Simulation summary

YZrN2 (space group R-3m)
functional: r²SCAN
energy of formation: -1.97 eV per atom

MnP-type PtSi, hydrogen interstitial
functional: revTPSS
remark: in a cell of 16 atoms
binding energy of one added H atom: -1.68 eV
volume that one added H atom takes up: 6.1 Å³

Na2Ba3Ca5B6N12 (space group P2/m)
functional: HSE
theoretical least direct gap: 3.47 eV
theoretical band gap with spin-orbit coupling: 3.42 eV

Zn2TiO4 (space group I-42d)
functional: r2SCAN+rVV10, averaged at 300 K
mean hole mass: 4.22 mₑ

Sr10V6O25 (space group P-6)
functional: r²SCAN
mean surface energy of the equilibrium shape: 0.73 J/m²
flatness of the equilibrium shape: 1
elongation of the equilibrium shape: 1.03
sphericity of the equilibrium shape: 0.95
formation energy of a 5 nm particle: -3.013 eV per atom

KBaCdPTe (space group Cmc21)
functional: r2SCAN+rVV10
net moment: 0.00 μB per atom

Sc3C2F (space group Cmcm)
functional: GGA-PBEsol
theoretical band gap: 0.00 eV

KTi17Ta3C14O10 (space group P-3m1)
functional: r²SCAN
net moment: 0.00 μB per atom

CaAcRu2Ge2 (space group Pmma), no spin
functional: r²SCAN
volume: 22.5 Å³ per atom

Pt2TiO6 (space group P4_2/mnm)
functional: r²SCAN
volume: 10.8 Å³ per atom

Ca4P2I (space group R-3m)
functional: r2SCAN+rVV10
bulk modulus: 28 GPa

Ca9ReO9 (space group P4/nmm)
functional: GGA-PBEsol
density: 4.47 g/cm³
energy above competing phases: 73 meV/atom
states at Fermi level: 0.06 per eV per atom

CsPtGa4Sn2 (space group P4/mmm)
functional: r²SCAN
volume: 26.4 Å³ per atom

Mg4Cd4Se3S5 (space group P-4m2)
functional: LAK
theoretical least direct gap: 1.83 eV
theoretical band gap with spin-orbit coupling: 1.73 eV

Cs2ZnSe2(110) (space group I4/mmm)
functional: r2SCAN+rVV10
surface energy: 0.17 J/m²

RbCr3O5 (space group C2/m)
functional: HSE
theoretical band gap: 4.03 eV